Simulation summary

Calculations on V_O[0] in eta-Ti3Cu3O (O-rich conditions) with r²SCAN yield an E_form of 5.93 eV.
Calculations on the (001) surface plane of alpha-ThSi2-type LaSi2 (top layer Si, then La) with r²SCAN yield an outward relaxation of surface Si atoms relative to the slab center of -0.04 Å.
Calculations on Se_Br in Nb3SBr7 (space group P3m1) (3d site at (0.83, 0.17, 0.73)) with r2SCAN+rVV10 with HSE06 band edges yield a ZPL energy for hole capture by the -1 charge state of 0.97 eV, a relaxation energy E_rel (hole capture, initial charge -1) of 0.21 eV, an average phonon energy ⟨ħω⟩ for hole trapping at a defect of charge -1 of 30 meV, a Huang–Rhys factor S (lower bound, hole capture, q = -1) of 7.0, a classical barrier for nonradiative hole capture in charge state -1 of 0.67 eV and a peak photon energy emitted if hole capture by the -1 charge state is radiative of 0.76 eV.
With r2SCAN with HSE06 band edges, we obtain for S_N in Y2(CN2)3 (space group C2/m) (chemical potentials from equilibrium with the compound's decomposition products, position 4i, (x, y, z) = (0.01, 0, 0.24)) a formation energy in the +1 charge state with the Fermi level at the valence band maximum of 1.49 eV, a formation energy in the 0 charge state with the Fermi level at the valence band maximum of 4.19 eV and a formation energy in the -1 charge state with the Fermi level at the valence band maximum of 6.21 eV.